[r²SCAN] tetragonal PbBe2SiAs4(123) surface (I-4): γ_surf = 0.81 J/m²
[r²SCAN] cubic Ga4SbP3(331) surface (P-43m): γ_surf = 0.88 J/m²
[r²SCAN] tetragonal Hf2Ga2Ca3SiO12(211) surface (I41/acd): γ_surf = 1.75 J/m²
[r²SCAN] rhombohedral Ir3Mg13(41-50) surface (R-3c): γ_surf = 1.07 J/m²
[r²SCAN] trigonal Zr3HfN2(10-12) surface (P-3m1): γ_surf = 2.10 J/m²
[r²SCAN] La2Ni2Ag (Cmmm), (061) surface, no spin: γ_surf = 0.90 J/m²
[r²SCAN] Ba2Mg3F10 (C2/m), (001) surface: γ_surf = 0.75 J/m²
[r²SCAN] cubic MnNb(110) surface (Pm-3m), spin polarization neglected: γ_surf = 2.95 J/m²
[r2SCAN+rVV10] monoclinic Hg3TeSe2(33-1) surface (Cc): γ_surf = 0.29 J/m²
[r2SCAN+rVV10] monoclinic lithium scandium tungstate(22-1) surface (C2/c): γ_surf = 0.99 J/m²
[r²SCAN] hexagonal SnHf3(0001) surface (P63/mmc): γ_surf = 1.56 J/m²
[r2SCAN+rVV10] tetragonal BiY4Te7(112) surface (P-4m2): γ_surf = 0.48 J/m²
[DFT-LDA] monoclinic Cr11Mo5(111) surface (Pm), spin polarization neglected: γ_surf = 3.53 J/m²
[r2SCAN+rVV10] orthorhombic Zn2Pt3Li4(100) surface (Cccm): γ_surf = 1.06 J/m²
[r2SCAN+rVV10] Bi4Ga2S9 (P-3c1), (01-12) surface: γ_surf = 0.33 J/m²
[r²SCAN] AgAsSe (Pnma), (010) surface: γ_surf = 0.33 J/m²
[r²SCAN] Ti3GaO (Cmcm), (132) surface: γ_surf = 2.05 J/m²
[r²SCAN] Sc4NiBi2 (I4/mcm), (411) surface, no spin: γ_surf = 1.01 J/m²
[r²SCAN] monoclinic Zr4GeSb7(10-1) surface (Pm): γ_surf = 0.85 J/m²
[r2SCAN+rVV10] cubic Ta4GaTe4Se4(100) surface (F-43m): γ_surf = 0.42 J/m²
[r²SCAN] tetragonal Mo4Ta(114) surface (I4/mmm): γ_surf = 3.31 J/m²
[r²SCAN] wolframite-type scandium tantalate(010) surface (P2/c): γ_surf = 1.04 J/m²
[r2SCAN+rVV10] Sc2SiS (I41/amd), (100) surface: γ_surf = 0.96 J/m²
[r²SCAN] tetragonal NiRe(100) surface (P4/mmm): γ_surf = 2.77 J/m²